With r2SCAN+rVV10, we obtain for a surface Al atom (bonded to 3 O, and to N of the adsorbate; 0.2 Å below the adsorbate-free surface's top heavy atom) beside intact adsorbed HNMe2 on clean amorphous Al2O3 surface (at a coverage of 0.90/nm²) (remark: one small patch, and a learned potential made the glass) a shortest bond length Al-O of 1.70 Å, a longest bond length Al-O of 1.80 Å and a bond length Al-N (to the adsorbate) of 1.99 Å.